CaF2 (space group Pnma) by PBEsol => formation energy from the elements -3.93 eV/atom [observed: CaF2 (fluorite, Fm-3m): formation enthalpy = -291.5 kcal/mol]